First-principles data

Compound & Symmetry & System & Method & Remark & E$_{form}$ [eV] \\
\hline
rhombohedral Al$_{2}$CdSc$_{4}$Mg & R-3m, no. 166 & neutral scandium-on-aluminum antisite defect, vs. pure elements, 32 atoms/cell & PBE & doubtful: it includes the strain energy of another functional's geometry & 2.26 \\
rhombohedral Pd$_{4}$Y$_{3}$ & R-3, no. 148 & neutral nitrogen interstitial defect, Y-rich environment, 28 atoms per supercell & PBEsol & - & -0.53 \\
tetragonal Ag$_{2}$K$_{2}$SeTe & P4mm, no. 99 & neutral potassium monovacancy (next to 4 Ag, 4 Se and 1 Te), vs. pure elements, 24 atoms/cell & PET-MAD-S 1.6 (machine-learned potential) & - & 2.39 \\
rhombohedral BiSnSbSe$_{4}$ & R3m, no. 160 & neutral tin monovacancy, vs. pure elements, 28 atoms/cell & revTPSS & doubtful: it includes the strain energy of another functional's geometry & 1.90 \\
Ga5AlAs6 & P1 & neutral As-on-Ga antisite (site 3 of 5), 24-atom cell, from the pure elements & WC & doubtful: it includes the strain energy of another functional's geometry & 2.07 \\
tetragonal AlGa$_{2}$ScN$_{4}$ & P-42m, no. 111 & neutral aluminum-on-gallium antisite defect, vs. pure elements, 32 atoms/cell & PBEsol & - & -1.70 \\
rhombohedral ZnMgO$_{2}$ & R-3m, no. 166 & neutral magnesium monovacancy, vs. pure elements, 28 atoms/cell & PBE & doubtful: it includes the strain energy of another functional's geometry & 6.66 \\
tetragonal KNaCl$_{2}$ & P4/mmm, no. 123 & neutral interstitial potassium, vs. pure elements, 32 atoms/cell & PBE+D4 & - & 1.75 \\